Calculated properties

At the DFT-PBE level, the (100) surface of GaSb [I-4m2] (11.1 Å film) shows a vacuum work function of 4.41 eV. As measured, GaSb (F-43m) has a work function of 4 eV (single crystal, (100) face, p-type). At the DFT-r2SCAN level, an isolated sheet of TaMoSe4 shows a vacuum work function of 5.59 eV. According to PBE+SOC, a (110) slab of BeNi (about 11 Å thick) has a vacuum work function of 5.10 eV. At the DFT-PBE level, a (101) slab of tantalum disilicide [I4/mmm, tetragonal] (9.1 Å film) shows a vacuum work function of 4.79 eV. In the lab, TaSi2 (P6222) shows a work function of 4.71 eV (298 K). According to DFT-r2SCAN, a (110) slab of NiRu [P4/mmm, tetragonal] (7.2 Å film) has a vacuum work function of 4.98 eV. At the DFT-PBE level, a (10-10) slab of MnZnTe2 [P-3m1, trigonal] (7.1 Å film) shows a vacuum work function of 4.79 eV. At the DFT-PBEsol level, the (100) surface of Zr2Ti2NbN5 [C2/m] (17.9 Å film) shows a vacuum work function of 3.72 eV. According to r²SCAN+D3(BJ), a (0001) slab of zinc (about 7 Å thick, with Ga for the outermost Zn) has a vacuum work function of 3.75 eV. At the r²SCAN+D3(BJ) level, a sheet of MoReS4 [Cc] (1 layer) shows a vacuum work function of 4.52 eV. According to DFT-r2SCAN, the (110) surface of CoPtNi [I4mm] (7.4 Å film) has a vacuum work function of 5.02 eV. According to DFT-PBEsol, the (001) surface of Ni2Si [Pnma] (10.5 Å film) has a vacuum work function of 4.60 eV. As measured, Ni2Si (Pnma) has a work function of 4.9 eV. According to WC, the (001) surface of Mo [Im-3m] (11.0 Å film) has a vacuum work function of 3.96 eV. Experiment gives it a work function of 4.5 eV (single crystal, (001) face, thermionic emission). According to DFT-PBEsol, a (0001) slab of Mn3Sn [P63/mmc, hexagonal] (8.5 Å film) has a vacuum work function of 4.51 eV. According to WC, the (001) surface of MoAlB MAB phase [Cmcm] (6.2 Å film) has a vacuum work function of 4.21 eV. According to DFT-PBEsol, a (11-20) slab of NbSiC2 [R3m, rhombohedral] (4.8 Å film) has a vacuum work function of 4.33 eV. According to r²SCAN+D3(BJ), an isolated sheet of ordered SnSe0.5S0.5Te has a vacuum work function of 5.34 eV.